DFT results

transition-state theory on rev-vdW-DF2//r²SCAN+rVV10 run on α-cristobalite SiO2(101) surface with a single-silanol density of 4.9 nm⁻², reaction O-H* + Hf(MeCp)2Me(OMe) → O-Hf(MeCp)2Me* + MeOH (Hf(MeCp)2Me(OMe) = methoxo(methyl)bis(methylcyclopentadienyl)hafnium), supercell area 1.63 nm², p_gas = 10 Pa (remark: this method missed its lab check on sticking probabilities) finished: log10 of the net rate per site in s⁻¹, ignoring competing reactions (150 °C) = 2.6, log10 of the net rate per site in s⁻¹, ignoring competing reactions (250 °C) = 1.2, log10 of the net rate per site in s⁻¹, ignoring competing reactions (350 °C) = 0.2, log10 of the net rate per site in s⁻¹, ignoring competing reactions (450 °C) = -0.5